Computed values

Q: What does r2SCAN give for Al2Co2Ti (space group No. 107)?
A: The lattice parameter a is 2.805 Å, the c lattice constant is 15.95 Å, the density is 5.814 g/cc, the average nearest-neighbor distance ⟨dNN⟩ is 2.469 Å and the minimum interatomic distance is 2.448 Å.